DFT results

Calculations on a wurtzite AlP(101̄0) slab (P6₃mc) (slab thickness = 13.4 Å) with PBEsol+D3 yield an electron affinity of 4.08 eV.
With DFT-PBEsol, we obtain for tantalum incorporated on the molybdenum sublattice in a sheet of MoO₃ (25% Ta substitution) (remark: doubtful) an electron affinity of 8.14 eV.
Calculations on a sheet of InGaSe2 (P3m1) (2 layers) with HSE06+D3(BJ) yield an electron affinity of 4.27 eV.
Calculations on a (001) film of InCl (approximately 9 Å thick, with Ag on the outermost In sites) with DFT-PBE yield an electron affinity of 3.88 eV.
Calculations on a (001) film of SrTe (about 13 Å thick) with DFT-PBE yield an electron affinity of 2.64 eV.
Calculations on a wurtzite GaSb(101̄0) slab (slab thickness = 14.9 Å) with DFT-PBEsol yield an electron affinity of 4.07 eV. Measurements on GaSb (zincblende, F-43m) find an electron affinity of 4.03 eV (300 K).
With vdW-DF-cx, we obtain for a (100) slab of stishovite (SiO₂) (slab thickness = 8.4 Å) an electron affinity of 4.03 eV. When SiO2 (phase not stated) is measured, the electron affinity is 0.9 eV.
With WC, we obtain for a SnPbSTe(010) slab (Cm) (slab thickness = 4.4 Å) an electron affinity of 3.48 eV.
Calculations on a Ga₂AlAsSb₂(010) slab (Imm2) (slab thickness = 8.6 Å) with DFT-PBE yield an electron affinity of 3.92 eV.
Calculations on a sheet of Janus SnSSe (P3m1) (5 layers) with HSEsol (remark: doubtful) yield an electron affinity of 4.98 eV.
With RPBE, we obtain for a neutral selenium vacancy defect in a sheet of Mo₃Se₂S₄ (36-atom supercell) (remark: doubtful) an electron affinity of 4.40 eV.
With LAK, we obtain for a SnSiO₄(010) slab (Cmmm) (slab thickness = 9.7 Å) an electron affinity of 5.32 eV.
With DFT-PBE, we obtain for the (010) surface of alpha-PbF2 (Pnma) (5.8 Å film) an electron affinity of 1.87 eV.
Calculations on a rutile GeO₂(110) slab (slab thickness = 9.4 Å) with DFT-PBEsol yield an electron affinity of 6.30 eV.
With r²SCAN+D3(BJ), we obtain for an alpha-CuInSe₂(110) slab (slab thickness = 10.2 Å) an electron affinity of 4.31 eV. When CuInSe2 (I-42d) is measured, the electron affinity is 4.58 eV.
Calculations on a ScIn₂N₃(100) slab (Cmc2₁) (slab thickness = 5.3 Å) with DFT-PBE yield an electron affinity of 4.33 eV.